Computed values

crystal; symmetry; theory; result
EuGe3; P63/mmc; r2SCAN meta-GGA; "C11 94.1 GPa; C12 32.4 GPa; C13 23.1 GPa; C33 102 GPa; C44 15.4 GPa"
Na3TbMo2O6; C2/m; r²SCAN+U; "C11 210 GPa; C12 67.0 GPa; C13 56.2 GPa; C22 204 GPa; C23 54.7 GPa; C33 155 GPa"